First-principles data

DFT-r2SCAN gives the (101) surface of Ge3InSr2 (space group Pnma) a surface energy of 0.67 J/m². DFT-r2SCAN predicts that the (011) surface of NdSbSe (space group Pnma) has a surface energy of 0.69 J/m². DFT-r2SCAN gives the (100) surface of ruthenium ditelluride (RuTe2) (space group Pa-3) a surface energy of 0.89 J/m². DFT-r2SCAN predicts that the (211) surface of LiY2Si2 (space group P4/mbm) has a surface energy of 1.19 J/m². r2SCAN+rVV10 gives the (131) surface of Ba4P2O (space group Cmce) a surface energy of 0.64 J/m². r2SCAN+rVV10 gives the (100) surface of jadeite (NaAlSi2O6) (space group C2/c) a surface energy of 1.31 J/m². r2SCAN+rVV10 predicts that the (100) surface of CaGeI4 (space group C2/m) has a surface energy of 0.10 J/m². DFT-r2SCAN gives the (170) surface of LuCuGa2 (space group Cmcm) a surface energy of 1.26 J/m². DFT-r2SCAN predicts that the (11-20) surface of SrTiSi3O9 (space group P-6c2) has a surface energy of 1.55 J/m². DFT-r2SCAN predicts that the (331) surface of Fe2SiTi (space group Fm-3m) (spin-unpolarized) has a surface energy of 3.34 J/m². DFT-r2SCAN predicts that the (013) surface of Ga8Ir3Tb3 (space group Immm) has a surface energy of 1.44 J/m². r2SCAN+rVV10 gives the (310) surface of S2Zr5 (space group C2/c) a surface energy of 1.69 J/m². DFT-r2SCAN predicts that the (110) surface of strontium manganese trioxide (SrMnO3) (space group Pm-3m) has a surface energy of 1.36 J/m². DFT-r2SCAN predicts that the (100) surface of C15 HoRh2 has a surface energy of 1.92 J/m². DFT-r2SCAN predicts that the (001) surface of Ge2LaNi (space group Cmcm) (spin-unpolarized) has a surface energy of 1.12 J/m². DFT-PBEsol gives the (10-12) surface of Laves phase Ni3SiTi2 (spin-unpolarized) a surface energy of 2.47 J/m². DFT-r2SCAN gives the (010) surface of dipotassium ditungstate (K2W2O7) (space group P21/c) a surface energy of 0.21 J/m². DFT-r2SCAN gives the (11-1) surface of Ba8O47Pt8STe8 (space group P1) (remark: may be polar) a surface energy of 1.00 J/m². DFT-r2SCAN gives the (20-21) surface of ThFe4Co (space group P-6m2) a surface energy of 2.05 J/m². DFT-r2SCAN predicts that the (100) surface of cubic indium digermanate has a surface energy of 1.55 J/m². DFT (LDA) gives the (22-43) surface of hexagonal niobium disilicide a surface energy of 2.40 J/m². DFT-r2SCAN gives the (101) surface of Mo13O33 (space group C2) a surface energy of 0.68 J/m². DFT-r2SCAN predicts that the (331) surface of AuInMg (space group F-43m) has a surface energy of 0.86 J/m². DFT-r2SCAN gives the (103) surface of MoTiZr (space group Imma) a surface energy of 2.12 J/m². DFT-r2SCAN predicts that the (11-20) surface of Sm2Co15Ga2 (space group R-3m) has a surface energy of 1.87 J/m². r2SCAN+rVV10 gives the (110) surface of Ba2Sc2O5 (space group Ima2) (remark: may be polar) a surface energy of 1.74 J/m². DFT-r2SCAN predicts that the (100) surface of BaRu4Sb12 (space group Im-3) has a surface energy of 0.87 J/m². r2SCAN+rVV10 predicts that the (0001) surface of 2H-vanadium(IV) selenide (space group P63/mmc) has a surface energy of 0.18 J/m². r2SCAN+rVV10 predicts that the (11-26) surface of CsSbTe2 (space group R-3m) has a surface energy of 0.29 J/m². DFT-r2SCAN predicts that the (33-1) surface of Be2S3Zn (space group Cc) has a surface energy of 0.63 J/m². DFT-r2SCAN predicts that the (010) surface of CsF6HHg (space group Cm) has a surface energy of 0.20 J/m². DFT-r2SCAN predicts that the (100) surface of KPd2 (space group Fd-3m) has a surface energy of 0.84 J/m².